When gaseous Zr(NH2)3 (name: triamidozirconium) is calculated with binary-encounter-Bethe (BEB) theory on G0W0 levels//ωB97X-D3(BJ) (remark: not checked against measurements), the electron-impact total ionization cross section (TICS) at 8 eV is 0.659 Å², the electron-impact total ionization cross section (TICS) at 10 eV is 1.33 Å², the electron-impact total ionization cross section (TICS) at 12 eV is 2.51 Å², the electron-impact total ionization cross section (TICS) at 15 eV is 4.47 Å², the electron-impact total ionization cross section (TICS) at 20 eV is 7.56 Å² and the electron-impact total ionization cross section (TICS) at 30 eV is 11.4 Å². When gaseous Cr(CO)4(PH3) (name: tetracarbonyl(phosphine)chromium) is calculated with binary-encounter-Bethe (BEB) theory on G0W0 levels//ωB97X-D3(BJ) (remark: not checked against measurements), the electron-impact total ionization cross section (TICS) at 8 eV is 0.154 Å², the electron-impact total ionization cross section (TICS) at 10 eV is 0.858 Å², the electron-impact total ionization cross section (TICS) at 12 eV is 1.54 Å², the electron-impact total ionization cross section (TICS) at 15 eV is 2.88 Å², the electron-impact total ionization cross section (TICS) at 20 eV is 7.06 Å² and the electron-impact total ionization cross section (TICS) at 30 eV is 13.7 Å². We ran binary-encounter-Bethe (BEB) theory on Hartree-Fock orbitals with an ωB97M-V threshold on gaseous LaMe (name: methyllanthanum) (remark: not checked against measurements; its ionization threshold is unsure) and found that its electron-impact total ionization cross section (TICS) at 8 eV is 3.22 Å². When gaseous Ni(MeCp) (name: (methylcyclopentadienyl)nickel) is calculated with binary-encounter-Bethe (BEB) theory on Hartree-Fock orbitals with an ωB97M-V threshold (remark: not checked against measurements), the electron-impact total ionization cross section (TICS) at 8 eV is 0.253 Å², the electron-impact total ionization cross section (TICS) at 10 eV is 1.11 Å² and the electron-impact total ionization cross section (TICS) at 12 eV is 1.92 Å².